DFT results

neutral Si–N hydrolysis of SiF3-NHSiH3 (Si3N4 cluster model) in water, no further explicit waters, etchant at 1 mol/L, an alternative to the lowest path found, associative path / LC-ωPBE-D3(BJ)/SMD//B3LYP-D4 (remark: this method missed its lab check; ωB97M-V's Si-N barriers are far below those from measured etch rates) / ΔG‡(25 °C, largest rise from reactants or any earlier minimum) 101.8 kJ/mol
aqueous cleavage of the Ga-O bond of Ga(OH)2(H2O)-OSn(OH)3 (a cluster model of an oxide of In, Ga, Zn or Sn, such as IGZO or ITO) by H2O2 (keeping its O-O bond), 3 further explicit waters, etchant at 1 mol/L, an alternative to the lowest path found, direct path with no adduct / PBE0-D3(BJ)/SMD//B3LYP-D4 (remark: this method missed its lab check; the metal has fewer neighbors than in many solids, so may react far more easily than its film; the metal may hold too few waters; ωB97M-V's barriers on metals are below measured ones; forms with a further bridge, which can be much lower, were left out) / ΔG‡(25 °C, largest rise from reactants or any earlier minimum) 45.8 kJ/mol
Si(OSiH3)(OH)F-OSiH3 + NH4⁺/F⁻ (aqueous Si–O cleavage, SiO2 cluster model), 3 further explicit waters, etchant at 1 mol/L, its parts already together, an alternative to the lowest path found, associative path / ωB97M-V/C-PCM//B3LYP-D4 (remark: this method missed its lab check) / ΔG‡(25 °C, largest rise from reactants or any earlier minimum) 65.0 kJ/mol
the aqueous cleavage of the Sn-N bond of Sn(OH)3-NHSn(OH)3 (a cluster model of the oxidised surface of a nitride of Sn) by water, 3 further explicit waters, in pure water, hydrolysis / ωB97M-V/C-PCM//B3LYP-D4 (remark: this method missed its lab check; the metal has fewer neighbors than in many solids, so may react far more easily than its film; the metal may hold too few waters; ωB97M-V's barriers on metals are below measured ones; forms with a further bridge, which can be much lower, were left out) / ΔG‡(25 °C, largest rise from reactants or any earlier minimum) 71.1 kJ/mol / log10 of the pseudo-first-order Eyring rate constant per bond in s⁻¹ at 25 °C in pure water 0.3